First-principles data

Crystal	Symmetry	Case	Method	Remark	Result
an extra Ru atom in amorphous La2Hf2O7	-	charge 0, mean over cells' lowest sites	r²SCAN	a learned potential made the glass	Bader charge of Ru 0.15 e; total spin moment of the cell 0.0 Bohr magnetons
an extra Ru atom in amorphous TiSi2O6	-	charge 0, mean over cells	r²SCAN	a learned potential made the glass	atoms-in-molecules charge of Ru in the pre-migration state 0.58 e; initial-state total magnetic moment for migration 1 Bohr magnetons; Ru nearest-neighbor distance before migration 2.02 angstrom; strain energy of the glass in the initial state of migration 1.11 eV
Pd2Si	P-62m	Ru migration by the vacancy mechanism, on Pd's site, paired with a vacancy of Pd	r²SCAN	-	net Bader charge of the Ru atom in the transition state -0.58 e; transition-state ruthenium magnetic moment 0 Bohr magnetons; relaxation volume ΔV_rel at the transition state -2.2 Å3; nearest ruthenium-silicon distance at the transition state 2.28 angstrom; nearest ruthenium-palladium distance at the transition state 2.79 angstrom